Formula; Space group; Case; Functional; Remark; Result
α-Al2O3; R-3c; Zr on Al's site next to interstitial H, in its lowest form at each charge; DFT-HSE06; not checked against measurements; "lowest principal value of the elastic dipole (positive if it expands the crystal) (charge 0) 13.9 eV; middle principal value of the elastic dipole (positive if it expands the crystal) (charge 0) 25.1 eV; highest principal value of the elastic dipole (positive if it expands the crystal) (charge 0) 25.1 eV"
bare MgO (100) substrate; -; "surface O atom (bonded to 5 Mg, and to Ti of the adsorbate; 0.2 Å above the adsorbate-free surface's top heavy atom) beside intact adsorbed Ti(OiPr)4, surface coverage 0.57 nm⁻²"; HSE06 ΔSCF on r2SCAN+rVV10 geometries; its lab check passed, but had no case like this; "core-level O 1s binding energy (from the vacuum level of the adsorbate-free surface, calibrated to one measured line) 535.18 eV; core-level O 1s binding-energy shift (relative to the substrate's own line) 1.48 eV"
amorphous gallium zinc oxide with an atomic Ga:Zn ratio of 1:1; -; "O atom (bonded to 3 Ga; 3.60 Å from the defect) at interstitial H (charge +1; as a hydroxyl; nearest metals Zn at 2.3 Å, Ga at 2.6 Å, Ga at 2.6 Å, Zn at 2.6 Å and Zn at 2.7 Å)"; DFT-r2SCAN; "such values missed their lab check; a learned potential made the glass"; "quadrupole coupling C_Q of ¹⁷O 6.28 MHz; field-gradient asymmetry η 0.26"
O vacancy with 2 of its neighboring O swapped for 2 N, near the a-HfO2/a-In3GaZn2O8 interface; -; z = 0.5 Å into amorphous In3GaZn2O8, with z = 0 at interface 1; TASK; "one site in one model; shallow levels aren't counted; involves a charge at which two N have bonded as N2 or its anion; the defect moves or rebonds away from this site"; stable charge with the Fermi level at the VBM of amorphous In3GaZn2O8 6 e
dinickel silicide (Ni2Si); Pnma, #62; Cd diffusion by exchange with a vacancy, at a Ni lattice site with a paired Ni vacancy, cell axes ordered b < a < c; DFT-r2SCAN; "not checked against measurements; activation energies built on it missed their lab check"; "migration barrier (along [100]) 1.44 eV; upper bound on the migration barrier (within the (001) plane) 1.46 eV; upper bound on the migration barrier (in all three dimensions) 1.82 eV; top of the highest hop in which the guest moves (above the lowest guest-vacancy pair) 1.12 eV"
amorphous gallium zinc oxide with an atomic Ga:Zn ratio of 2:1; -; O atom (bonded to 1 Ga and 3 Zn at 1.91 to 2.23 Å), no defects, quench #3; r2SCAN with semicore states; "such values missed their lab check; a learned potential made the glass"; quadrupole coupling C_Q of ¹⁷O 3.05 MHz
*O3 → *O2 + *O on Ru(0001) predosed with chlorine to 5.9 atoms nm⁻²; -; A = 1.02 nm²; r2SCAN+rVV10//rev-vdW-DF2; "the same calculation in rev-vdW-DF2 missed its lab check on clean surfaces' barriers; no saddle, as the path falls straight to the products; the top lies below the separated reactants or products"; "energy of the proposed path's top above the separately adsorbed products 3.01 eV; energy of the proposed path's top relative to the gas-phase reactant -3.15 eV"
carbon substituting for oxygen near the interface of amorphous Al2O3 on amorphous InGaZnO4; -; z = 2.8 Å into amorphous InGaZnO4, with z = 0 at interface 1; DFT-HSE06; "one site in one model; shallow levels aren't counted; includes a wider rearrangement of the stack"; stable charge across the gap of amorphous InGaZnO4 6 e
ordered Hf0.5Zr0.5O2; Pc, #7; nearest-neighbor F_O–H_i pair, O site, CN = 1 Hf + 2 Zr, ⟨d⟩ = 2.11 Å, M = 0 μB (q = +2) and 1 μB (q = +1); DFT-r2SCAN; "one charge is never the lowest (negative U); the pair isn't bound at some charges; the host also self-traps holes; such values missed their lab check"; emission width at 0 K (hole capture at charge +1) 0.55 eV
hybrid organosilica glass (SiCOH) with CH2 substituted for one in four bridging oxygens (simulation cell Si32C16O48H32); -; reaction Si-C + H2S → Si-SH + H-C of one molecule with one Si-C bond, a single 1.85 Å bond, picked for its low TS energy, between the attacked Si (bound to 2 O, 2 C) and the leaving C (bound to 2 H, 2 Si, angles to the bond 106°, 111°, 114°); r2SCAN+rVV10; "this method missed its lab check on reaction energies; the glass is a bond-switching model"; reaction energy (from the free gas and the empty glass, negative if favourable) 0.33 eV
a shorted capacitor of polar (Pca21) Hf0.5Zr0.5O2 (001) between Mo(110) electrodes; -; 8 cation planes thick, ordered alloy, bcc Mo strained to fit the film, single domain, polarization counted from cubic fluorite, with Ge in place of all the outermost cations at its top interface, polarized away from the top interface; LDA on r2SCAN+rVV10 geometries; "not checked against measurements; an interface reacted; the film became distorted at an interface"; out-of-plane electric field in the film (negative if it opposes the polarization) -6.7 MV/cm
V_O defect in the interface region of HfSiO4 on Si(001); -; 0.7 Å on the HfSiO4 side of interface 2, the lower Si(001)/HfSiO4 interface, site bonded to 2 Hf, 1 Si; TASK; "one site in one model; shallow levels aren't counted"; stable charge across the gap of Si 0.00 e